Computed values

## InIr2Zr (space group I4/mmm), (1 0 0) facet, t_film = 4.3 Å
DFT (PBEsol) results
surface energy σ: 2.02 J/m2

## AlDyO3 (space group Pnma), (0 0 1) facet, t_film = 5.2 Å
SevenNet-0 (machine-learned potential) results
surface energy σ: 1.26 J/m2

## Ti2CO (space group I4_1/amd), (1 1 0) facet, t_film = 7.5 Å
vdW-DF2 results
remark: doubtful: it includes the strain energy of another functional's geometry
surface energy σ: 2.51 J/m2

## Pt2CaGeSi (space group P4/nmm), (1 0 0) facet, t_film = 10.6 Å
vdW-DF3-opt2 results
remark: doubtful: it includes the strain energy of another functional's geometry
surface energy σ: 1.07 J/m2

## Mo5V4 (space group I4/mmm), (1 1 0) facet, t_film = 12.9 Å
optB86b-vdW results
remark: doubtful: it includes the strain energy of another functional's geometry
surface energy σ: 3.00 J/m2

## LaOH (space group F-43m), (1 1 0) facet, t_film = 11.9 Å
DFT (LDA) results
remark: doubtful: it includes the strain energy of another functional's geometry
surface energy σ: 0.94 J/m2

## Mg3ZnO4 (space group P4/nmm), (100) surface, 4.5 Å film
hybrid DFT (HSE06) results
surface energy σ: 2.30 J/m2

## Mn2V6Ti (space group C2/m), (1 0 0) facet, t_film = 4.4 Å
DFT (PBEsol) results
remark: doubtful
surface energy σ: 3.30 J/m2

## Pb2SnS3 (space group Imm2), (010) surface, 8.8 Å film
sX-LDA results
remark: doubtful: it includes the strain energy of another functional's geometry
surface energy σ: 0.33 J/m2

## Ti3TaW4 (space group Cmm2), (100) surface, 6.3 Å film
DFT (r2SCAN) results
surface energy σ: 3.05 J/m2

## RhNb8 (space group I4/mmm), (1 1 0) facet, t_film = 6.8 Å
DFT (r2SCAN) results
surface energy σ: 2.60 J/m2

## Al3Fe4Ta (space group P4/mmm), (1 1 0) facet, t_film = 10.3 Å
DFT (PBEsol) results
surface energy σ: 2.41 J/m2